GW (G₀W₀@r²SCAN) predicts that NaLiSnTe2 (#129) (start: r²SCAN) has a calculated band gap of 1.15 eV.
hybrid DFT (HSE06) predicts that Ca2OI2 (#166) has a calculated band gap of 3.12 eV.
DFT (r2SCAN) predicts that LiPd4Cd3 (#123) (no spin) has a calculated band gap of 0.00 eV.
DFT (PBE) predicts that CsMnTe2 (#122) has a calculated band gap of 0.09 eV.